compound & functional & largest on-site spin moment [μ_B] & experiment \\
\hline
alpha-BFO & PBE+U & 3.812 & ordered moment = 3.8 μB (for Fe, approximate) \\